First-principles data

With PBEsol, we obtain for Al2 Mg1 Ru2 (space group I4/mmm) a G of 83 GPa and a modulus of elasticity of 209 GPa.

Calculations on Mg2SeS (space group P-4m2) with r2SCAN yield a G of 19 GPa and a modulus of elasticity of 52 GPa.

With r2SCAN, we obtain for Ga1 Mg15 Te16 (space group C2/m) a G of 12 GPa and a modulus of elasticity of 32 GPa.

With r2SCAN, we obtain for Nb1 S1 (space group P6̄m2) a G of 106 GPa and a modulus of elasticity of 269 GPa.